When monoclinic PbNb₂O₆ (lead metaniobate) in C2/m (+3% biaxial (001) strain at constant perpendicular cell length) is calculated with HSE, the mean nearest-neighbor separation is 1.951 Å, the d_min(Pb–first shell) is 2.580 Å and the d_max from Pb to its first coordination shell is 2.608 Å.
When tetragonal HfGeO₄ (hafnium germanate) in I4₁/a (+2.4% biaxial (001) strain at constant perpendicular cell length) is calculated with r²SCAN, the mean nearest-neighbor separation is 1.858 Å, the d_min(Hf–first shell) is 2.174 Å and the d_max from Hf to its first coordination shell is 2.281 Å.
We ran r²SCAN on cubic gallium(III) arsenide (strained +2.25% in shear between [110] and [001]) and found that its mean nearest-neighbor separation is 2.442 Å, its d_min(As–first shell) is 2.442 Å and its d_max from As to its first coordination shell is 2.467 Å.
We ran r²SCAN on monoclinic Zn-Ag-Au compound Zn₈AgAu in P2/m (at the lattice parameters of Ni₈AgAu) and found that its mean nearest-neighbor separation is 2.523 Å and its ⟨d⟩ from the Zn site to its 12 NNs is 2.569 Å.
We ran r²SCAN on BaSrTe2 in P4/mmm (+2% uniaxial strain along [001], other dimensions held) and found that its mean nearest-neighbor separation is 3.451 Å, its d_min(Sr–first shell) is 3.451 Å and its d_max from Sr to its first coordination shell is 3.519 Å.
When tetragonal Hg₂GeTe₄ in I4̄ (strained +2.25% in shear between [001] and [100]) is calculated with HSE, the mean nearest-neighbor separation is 2.676 Å, the d_min(Te–first shell) is 2.602 Å and the d_max from Te to its first coordination shell is 2.865 Å.
We ran HSE on ferroelectric LN (+1% biaxial (112̄0) strain at constant perpendicular cell length) and found that its mean nearest-neighbor separation is 1.908 Å, its d_min(Li–first shell) is 2.081 Å and its d_max from Li to its first coordination shell is 2.255 Å.
We ran r²SCAN on B19 TiPd in Pmma (strained +1.12% in shear between [001] and [100]) and found that its mean nearest-neighbor separation is 2.716 Å, its d_min(Ti–first shell) is 2.716 Å and its d_max from Ti to its first coordination shell is 3.053 Å.
We ran HSE on triclinic MgBi₄O₈ (magnesium bismuth oxide) in P1̄ (+2% biaxial (001) strain at constant perpendicular cell length) and found that its mean nearest-neighbor separation is 2.149 Å, its d_min(O–first shell) is 2.085 Å and its d_max from O to its first coordination shell is 2.412 Å.
We ran r²SCAN on rhombohedral CaIn₂P₂ (calcium indium phosphide) in R3̄m (at the lattice parameters of BaIn₂P₂) and found that its mean nearest-neighbor separation is 2.784 Å and its ⟨d⟩ from the Ca site to its 6 NNs is 3.098 Å.
We ran r²SCAN on tetragonal TiIrCoGe (titanium iridium cobalt germanide) in I4̄m2 (under uniaxial strain of +2% in the [001] direction, other dimensions fixed) and found that its mean nearest-neighbor separation is 2.649 Å, its d_min(Ti–first shell) is 2.649 Å and its d_max from Ti to its first coordination shell is 2.739 Å.
We ran HSE on tetragonal rutile stannic oxide (+3% biaxial (100) strain at constant perpendicular cell length) and found that its mean nearest-neighbor separation is 2.101 Å, its d_min(O–first shell) is 2.101 Å and its d_max from O to its first coordination shell is 2.102 Å.